## InSiO3 (P-31m)
DFT (PBEsol) results
electron effective mass: 0.34 m₀

## La2SeF2Cl2 (R-3m), sheet, 2 layers
MS-PBEl results
electron effective mass: 0.80 m₀

## B8P2As2Bi3Sb (Pm, No. 6)
r2SCAN meta-GGA results
remark: doubtful
electron effective mass: 0.32 m₀

## ScHI2 (Cmcm, No. 63)
rVV10 results
remark: doubtful
electron effective mass: 1.14 m₀

## NaMg2AlS4 (I-42m, No. 121)
WC results
electron effective mass: 0.26 m₀

## BaSrCaPbSe4 (P2/m, No. 10)
DFT (PBEsol) results
remark: doubtful
electron effective mass: 0.44 m₀

## CaCdI4 (C2/m, No. 12), isolated sheet, number of layers: 1
DFT-LDA results
electron effective mass: 0.50 m₀

## BaMgS2 (Pnma, No. 62)
DFT (PBEsol) results
electron effective mass: 0.49 m₀

## Ag6AsPS6 (R3, No. 146)
DFT-LDA results
electron effective mass: 0.44 m₀

## ordered CuCNTe0.25Se0.25S0.5 (Cm, No. 8)
r2SCAN meta-GGA results
electron effective mass: 0.71 m₀

## SbGaS2Te (Cc, No. 9)
r2SCAN meta-GGA results
remark: doubtful
electron effective mass: 0.65 m₀

## TaV3O10 (P1, No. 1)
DFT (PBEsol) results
remark: doubtful
electron effective mass: 3.15 m₀

## SrCa8Bi6 (R-3)
vdW-DF3-opt1 results
electron effective mass: 0.10 m₀

## ordered Mg0.5Hg0.25Zn0.25Se0.5S0.5 (C2, No. 5)
SCAN+rVV10 results
electron effective mass: 0.18 m₀

## MgBeHg4S6 (Cm, No. 8)
optPBE-vdW results
electron effective mass: 0.11 m₀

## WSSe (Pm)
r2SCAN+D3(BJ) results
electron effective mass: 0.53 m₀